Computed values

PBE+D3(BJ) run on AlSb (space group F-43m), +1% uniaxial strain along [111] finished: hole effective mass (harmonic mean over directions) = 0.177 m_e [experiment: unstrained AlSb (zincblende, F-43m): hole mass 0.4 m_e (300 K)]
PBE run on rutile SnO2 (space group P42/mnm), -1% biaxial strain in the (001) plane finished: hole effective mass (harmonic mean over directions) = 1.426 m_e, strain-induced change in total energy = 2.298 meV atom⁻¹, average in-plane stress (tensile positive) = -2.689 GPa
PBEsol run on Ti₃SrBa₂O₉ (space group Pm, no. 6), (001) plane strained biaxially by -2.4% finished: hole effective mass (harmonic mean over directions) = 1.229 m_e, strain-induced change in total energy = 11.79 meV atom⁻¹, average in-plane stress (tensile positive) = -6.723 GPa
PBEsol run on ordered Sc₀.₅In₀.₅N (space group P3̄m1, no. 164) finished: hole effective mass (harmonic mean over directions) = 0.407 m_e
PBEsol+D3 run on SnSi₆C₇ (space group R3m, no. 160), -2.25% strain along [0001], no Poisson relaxation finished: hole effective mass (harmonic mean over directions) = 0.615 m_e
GLLB-SC run on BiSbSeTe₂, 2D sheet, in-plane uniaxial ε = +4.5%, ⊥ shortest lattice translation finished: hole effective mass (harmonic mean over directions) = 0.455 m_e
AM05 run on Zn₄SiS₆ (space group Cc, no. 9) finished: hole effective mass (harmonic mean over directions) = 0.657 m_e
RPBE run on Sc₂InBN₄ (space group Cm, no. 8), biaxially strained by +1.5% in the (010) plane, cell otherwise fixed (remark: doubtful: this method may have relaxed the cell to another structure than the given one) finished: hole effective mass (harmonic mean over directions) = 1.321 m_e, strain-induced change in total energy = 1.835 meV atom⁻¹, average in-plane stress (tensile positive) = 1.490 GPa